First-principles data

Q: What does r²SCAN give for a Zn atom (bonded to 5 O; to 4 O without the defect; 2.91 Å from the defect) at interstitial H (charge +1; as a hydroxyl; nearest metals Ga at 2.3 Å, Zn at 2.6 Å, Zn at 2.9 Å, Zn at 3.6 Å and Zn at 3.6 Å) in underdense amorphous InGaZnO4 of density 5.53 g/cm³ (remark: not checked against measurements; a learned potential made the glass; includes a lasting rearrangement of the glass; without the cell's charged background, about 0.2 eV higher per unit of positive charge; with the core hole its sign may differ)?
A: The initial-state Zn 1s core-level shift (CLS) from the mean Zn binding energy in the defect-free film is -0.08 eV and the Zn 1s binding energy shift without final-state effects, relative to the same atom in the absence of the defect is 0.30 eV.